Formula  System  Functional  Remark  Result
clean C54-TiSi2(001) slab  N atom (bonded to H, and to 2 Si and 2 Ti of the surface) of intact adsorbed NH, adsorption density 0.64 nm⁻²  RPBE ΔSCF on r2SCAN+rVV10 geometries  its lab check passed, but had no case like this; the thin slab distorts; the surface is metastable, as it has a lower form  N 1s binding energy (referenced to the Fermi level, calibrated to one measured line) 398.62 eV
Ta(110) with 3.3 F per nm² on its terrace  etch step *TaF3 + *F → TaF4(g) (the Ta is an adatom, and takes F from the terrace), 1.23 nm² cell  RPBE//r2SCAN+rVV10  not checked against measurements; the open-shell product is less sure  E_des of the gaseous product 2.25 eV; desorption energy of the gas-phase product from its most stable adsorbed configuration found 2.30 eV